Relaxed structures from a DFT study of an ordered monolayer of the aminosilane C8H21NSi (O-H* + R-SiMe2(NMe2) → O-SiMe2R* + HNMe2, R = butyl) on α-quartz SiO2(10-10) with 7.6 vicinal silanols per nm²; 2.55 molecules per nm², 2 per cell

They can include metastable forms, forms that only their symmetry keeps from distorting, and reference structures, such as a clean host or a free molecule. Many lattices were held, and may come from another functional. Learned potentials proposed many of the starting structures, and made any amorphous part.

A slab (12 C, 40 H, 42 O and 20 Si atoms), relaxed in rev-vdW-DF2 with the first 30 atoms held:
114
Lattice="-5.9227 9.4128 0 -6.8601 -2.3532 0 0 0 36" pbc="T T F"
O -4.59 -0.913 1
O -8.851 1.44 1
O -6.252 6.147 1
H -5.534 -0.726 1.058
H -1.615 0.821 1.15
H -5.876 3.174 1.15
H -2.935 3.98 1.058
H -10.137 5.527 1.15
H -7.196 6.333 1.058
O -0.967 1.363 1.607
O -5.228 3.716 1.607
O -9.489 6.069 1.607
Si -8.277 0.477 2.166
Si -5.678 5.183 2.166
Si -9.939 7.536 2.166
O -6.882 1.069 2.729
O -4.283 5.776 2.729
O -8.544 8.129 2.729
O -2.525 2.757 3.334
O -6.786 5.111 3.334
O -11.047 7.464 3.334
O -4.532 1.14 3.897
O -8.793 3.493 3.897
O -6.193 8.199 3.897
Si -6.116 1.331 4.123
Si -10.377 3.684 4.123
Si -7.778 8.39 4.123
Si -3.119 1.723 4.425
Si -7.38 4.076 4.425
Si -11.641 6.429 4.425
O -2.098 0.491 4.662
O -6.358 2.843 4.668
O -10.616 5.197 4.658
O -6.68 0.279 5.231
O -4.084 4.997 5.244
O -8.327 7.338 5.236
O -3.322 2.514 5.836
O -7.598 4.846 5.841
O -11.849 7.197 5.837
Si -6.15 -0.708 6.413
Si -3.573 4.009 6.426
Si -7.847 6.347 6.429
O -4.722 -0.149 6.959
O -9.027 2.231 7.034
O -6.45 6.86 7.081
O -9.035 6.294 7.544
O -7.271 -0.762 7.583
O -4.715 3.949 7.597
O -2.35 -0.143 8.118
O -10.937 4.532 8.212
O -6.671 2.249 8.304
Si -3.937 0.106 8.369
Si -8.263 2.532 8.435
Si -5.67 7.153 8.481
Si -0.967 0.525 8.694
Si -5.215 2.86 8.705
Si -9.556 5.26 8.683
O -4.13 1.67 8.807
O -8.451 4.08 8.913
O -5.839 8.714 8.907
O -4.563 -0.744 9.601
O -8.829 1.538 9.628
O -6.222 6.262 9.733
H -10.26 7.71 9.695
H -2.894 4.01 9.924
H -5.929 5.33 9.853
H -8.254 -0.112 10.036
O -9.783 6.112 10.048
O -1.173 1.282 10.116
O -5.246 3.624 10.166
H -5.95 0.648 11.131
H -3.096 2.025 11.313
H -3.761 5.933 11.536
H -7.376 1.631 11.57
H -8.853 3.7 11.731
Si -9.972 5.946 11.722
H -5.914 -1.825 11.776
C -6.323 1.43 11.815
Si -5.278 2.974 11.763
H -5.604 8.281 11.78
H -7.661 6.725 12.018
C -9.816 4.108 12.075
C -3.501 2.552 12.194
C -11.667 6.575 12.177
H -8.808 8.042 12.236
H -2.909 3.48 12.312
H -6.975 4.68 12.354
C -8.621 6.983 12.503
H -6.293 1.013 12.837
C -6.038 4.326 12.807
H -5.373 5.195 12.924
H -9.924 3.878 13.148
H -3.82 0.69 13.273
H -11.775 6.618 13.274
C -3.278 1.645 13.416
H -2.206 1.375 13.461
H -6.275 3.945 13.813
C -8.515 6.829 14.029
H -6.393 7.167 14.15
H -8.445 5.757 14.301
H -7.362 8.626 14.358
H -9.441 7.2 14.512
C -7.309 7.556 14.629
C -3.688 2.26 14.755
H -4.775 2.461 14.758
H -3.197 3.245 14.868
H -3.829 0.382 15.852
C -3.338 1.366 15.943
H -2.252 1.188 15.996
C -7.202 7.401 16.145
H -7.117 6.339 16.428
H -6.318 7.924 16.544
H -8.091 7.81 16.652
H -3.653 1.811 16.899

A slab (12 C, 40 H, 42 O and 20 Si atoms), relaxed in rev-vdW-DF2 with the first 30 atoms held:
114
Lattice="-5.9227 9.4128 0 -6.8601 -2.3532 0 0 0 36" pbc="T T F"
O -4.59 -0.913 1
O -8.851 1.44 1
O -6.252 6.147 1
H -5.534 -0.726 1.058
H -1.615 0.821 1.15
H -5.876 3.174 1.15
H -2.935 3.98 1.058
H -10.137 5.527 1.15
H -7.196 6.333 1.058
O -0.967 1.363 1.607
O -5.228 3.716 1.607
O -9.489 6.069 1.607
Si -8.277 0.477 2.166
Si -5.678 5.183 2.166
Si -9.939 7.536 2.166
O -6.882 1.069 2.729
O -4.283 5.776 2.729
O -8.544 8.129 2.729
O -2.525 2.757 3.334
O -6.786 5.111 3.334
O -11.047 7.464 3.334
O -4.532 1.14 3.897
O -8.793 3.493 3.897
O -6.193 8.199 3.897
Si -6.116 1.331 4.123
Si -10.377 3.684 4.123
Si -7.778 8.39 4.123
Si -3.119 1.723 4.425
Si -7.38 4.076 4.425
Si -11.641 6.429 4.425
O -2.095 0.49 4.659
O -6.36 2.843 4.663
O -10.618 5.197 4.666
O -6.674 0.276 5.231
O -4.082 4.988 5.233
O -8.339 7.349 5.245
O -3.329 2.493 5.836
O -7.578 4.866 5.836
O -11.86 7.199 5.841
Si -6.185 -0.71 6.425
Si -3.557 3.999 6.416
Si -7.83 6.36 6.426
O -8.991 2.203 6.968
O -6.427 6.928 7.049
O -4.784 -0.183 7.054
O -7.357 -0.764 7.555
O -4.682 3.948 7.583
O -8.985 6.293 7.583
O -6.617 2.206 8.121
O -2.413 -0.168 8.185
O -10.934 4.609 8.342
Si -8.204 2.455 8.377
Si -4.005 0.102 8.456
Si -5.669 7.231 8.455
Si -1.037 0.551 8.683
Si -5.235 2.88 8.695
Si -9.467 5.217 8.708
O -8.39 4.021 8.814
O -4.177 1.659 8.895
O -5.864 8.779 8.926
O -8.831 1.605 9.609
O -6.24 6.235 9.645
O -4.564 -0.799 9.697
H -8.622 0.642 9.697
H -10.157 7.696 9.83
H -7.178 6.326 9.907
O -1.289 1.391 10.05
O -5.442 3.625 10.123
H -5.676 4.583 10.054
O -9.445 6.01 10.154
H -10.133 3.071 11.153
H -4.716 6.402 11.534
H -6.329 0.29 11.577
H -3.883 1.007 11.645
H -7.285 4.246 11.641
H -7.836 8.233 11.56
Si -1.428 1.227 11.734
H -6.08 8.477 11.734
C -10.531 3.857 11.817
Si -9.49 5.406 11.767
H -3.446 2.712 11.882
H -11.056 7.237 12.094
C -7.064 8.821 12.086
C -3.188 1.681 12.172
C -7.735 5.02 12.283
H -7.082 5.907 12.279
C -6.967 0.023 12.44
H -8.273 1.77 12.585
H -3.673 5.801 12.843
C -10.284 6.8 12.751
H -9.552 7.612 12.914
H -6.31 -0.543 13.125
C -7.457 1.293 13.158
H -6.636 2.035 13.186
H -7.144 8.596 13.163
H -3.367 1.571 13.255
H -7.74 4.624 13.311
H -11.609 5.549 13.951
C -10.908 6.392 14.097
H -11.522 7.227 14.487
C -7.92 1.018 14.591
H -1.842 2.59 14.587
H -9.325 2.673 14.776
H -9.284 5.149 14.821
H -7.073 0.594 15.162
C -9.885 6.008 15.168
C -8.45 2.261 15.304
H -7.681 3.051 15.344
H -9.171 6.842 15.303
H -8.758 2.041 16.337
H -11.228 4.806 16.394
C -10.536 5.657 16.505
H -11.116 6.508 16.898
H -9.786 5.382 17.262

A slab (12 C, 40 H, 42 O and 20 Si atoms), relaxed in rev-vdW-DF2 with the first 30 atoms held:
114
Lattice="-5.9227 9.4128 0 -6.8601 -2.3532 0 0 0 36" pbc="T T F"
O -4.59 -0.913 1
O -8.851 1.44 1
O -6.252 6.147 1
H -5.534 -0.726 1.058
H -1.615 0.821 1.15
H -5.876 3.174 1.15
H -2.935 3.98 1.058
H -10.137 5.527 1.15
H -7.196 6.333 1.058
O -0.967 1.363 1.607
O -5.228 3.716 1.607
O -9.489 6.069 1.607
Si -8.277 0.477 2.166
Si -5.678 5.183 2.166
Si -9.939 7.536 2.166
O -6.882 1.069 2.729
O -4.283 5.776 2.729
O -8.544 8.129 2.729
O -2.525 2.757 3.334
O -6.786 5.111 3.334
O -11.047 7.464 3.334
O -4.532 1.14 3.897
O -8.793 3.493 3.897
O -6.193 8.199 3.897
Si -6.116 1.331 4.123
Si -10.377 3.684 4.123
Si -7.778 8.39 4.123
Si -3.119 1.723 4.425
Si -7.38 4.076 4.425
Si -11.641 6.429 4.425
O -2.095 0.49 4.659
O -6.36 2.843 4.662
O -10.618 5.197 4.667
O -6.669 0.278 5.233
O -4.08 4.987 5.232
O -8.343 7.347 5.24
O -3.329 2.493 5.836
O -7.576 4.866 5.836
O -11.859 7.2 5.84
Si -6.184 -0.71 6.427
Si -3.554 3.999 6.416
Si -7.817 6.364 6.419
O -8.986 2.205 6.963
O -6.403 6.944 7.009
O -4.783 -0.193 7.065
O -7.363 -0.759 7.552
O -4.674 3.948 7.589
O -8.949 6.302 7.598
O -6.609 2.204 8.11
O -2.409 -0.171 8.188
O -10.913 4.62 8.315
Si -8.195 2.451 8.371
Si -5.649 7.239 8.418
Si -4.001 0.098 8.465
Si -1.032 0.55 8.679
Si -5.23 2.875 8.695
Si -9.45 5.217 8.709
O -8.381 4.015 8.817
O -4.171 1.657 8.897
O -5.851 8.782 8.902
O -8.822 1.597 9.6
O -6.232 6.232 9.591
O -4.55 -0.797 9.714
H -8.607 0.636 9.696
H -7.174 6.332 9.84
H -10.155 7.692 9.843
O -1.276 1.381 10.054
O -5.448 3.613 10.127
H -5.694 4.566 10.059
O -9.438 6.003 10.158
H -10.084 3.053 11.188
H -4.676 6.417 11.42
H -7.837 8.205 11.479
H -3.919 0.963 11.692
Si -1.448 1.186 11.729
H -6.086 8.441 11.668
C -10.521 3.863 11.796
H -7.351 4.129 11.85
Si -9.467 5.403 11.773
H -7.205 0.971 11.86
H -3.457 2.662 11.93
H -7.051 5.866 11.877
C -7.069 8.772 12.035
H -6.045 -0.295 12.227
C -3.201 1.625 12.203
C -7.692 5.078 12.306
C -7.071 0.046 12.456
H -11.242 7.004 12.467
H -3.757 5.842 12.829
C -10.222 6.77 12.801
H -9.638 7.703 12.767
H -7.154 8.495 13.098
H -3.345 1.508 13.293
C -7.436 5.047 13.826
C -7.215 0.379 13.949
H -10.283 6.449 13.854
H -6.358 4.863 13.996
H -8.224 0.793 14.14
H -8.147 3.024 14.05
H -6.504 1.186 14.211
H -7.645 6.043 14.263
C -8.235 3.985 14.585
H -9.31 4.243 14.577
H -5.992 -1.236 14.702
H -0.86 0.758 14.696
C -6.985 -0.795 14.902
C -7.77 3.819 16.03
H -6.711 3.514 16.069
C -7.083 -0.384 16.371
H -8.074 0.043 16.596
H -6.331 0.384 16.616
H -8.357 3.054 16.562
H -7.864 4.764 16.589
H -6.924 -1.238 17.045

A slab (12 H, 42 O and 18 Si atoms), relaxed in rev-vdW-DF2 with the first 30 atoms held:
72
Lattice="-5.9227 9.4128 0 -6.8601 -2.3532 0 0 0 36" pbc="T T F"
O -4.59 -0.913 1
O -8.851 1.44 1
O -6.252 6.147 1
H -5.534 -0.726 1.058
H -1.615 0.821 1.15
H -5.876 3.174 1.15
H -2.935 3.98 1.058
H -10.137 5.527 1.15
H -7.196 6.333 1.058
O -0.967 1.363 1.607
O -5.228 3.716 1.607
O -9.489 6.069 1.607
Si -8.277 0.477 2.166
Si -5.678 5.183 2.166
Si -9.939 7.536 2.166
O -6.882 1.069 2.729
O -4.283 5.776 2.729
O -8.544 8.129 2.729
O -2.525 2.757 3.334
O -6.786 5.111 3.334
O -11.047 7.464 3.334
O -4.532 1.14 3.897
O -8.793 3.493 3.897
O -6.193 8.199 3.897
Si -6.116 1.331 4.123
Si -10.377 3.684 4.123
Si -7.778 8.39 4.123
Si -3.119 1.723 4.425
Si -7.38 4.076 4.425
Si -11.641 6.429 4.425
O -2.097 0.491 4.66
O -6.358 2.844 4.669
O -10.619 5.195 4.661
O -6.675 0.284 5.236
O -4.069 4.997 5.246
O -8.345 7.337 5.23
O -3.319 2.509 5.835
O -7.607 4.848 5.84
O -11.849 7.201 5.836
Si -6.15 -0.706 6.421
Si -3.598 3.994 6.428
Si -7.844 6.354 6.423
O -4.723 -0.151 6.975
O -6.438 6.898 7.027
O -9.087 2.182 7.131
O -4.815 3.915 7.519
O -7.276 -0.744 7.586
O -8.991 6.3 7.584
O -2.347 -0.12 8.121
O -10.945 4.544 8.195
Si -3.936 0.107 8.386
O -6.723 2.208 8.393
Si -5.682 7.183 8.441
Si -8.316 2.498 8.525
Si -0.967 0.55 8.707
Si -5.253 2.843 8.658
Si -9.563 5.251 8.683
O -4.149 1.684 8.795
O -8.476 4.065 8.934
O -5.825 8.741 8.884
O -4.551 -0.734 9.62
O -6.26 6.3 9.677
O -8.867 1.55 9.759
H -5.952 5.376 9.819
H -10.167 7.759 9.81
H -2.955 3.958 9.998
O -1.174 1.275 10.14
H -1.435 2.225 10.115
O -5.196 3.755 10.056
O -9.794 6.096 10.082
H -10.539 5.829 10.65
H -5.464 3.313 10.882
